First-principles data

MgCaO2 (space group Pmmn), +2.4% equibiaxial strain in (001), other strain components zero / r2SCAN+D3(BJ)-ATM / elastic strain energy 13.06 meV/atom / average in-plane stress (σ_xx + σ_yy)/2 (tensile > 0) 7.222 GPa
rutile GeO2 (space group P42/mnm), +3% shear strain between [001] and [110] / vdW-DF-C09 / elastic strain energy 3.558 meV/atom / τ_shear 3.858 GPa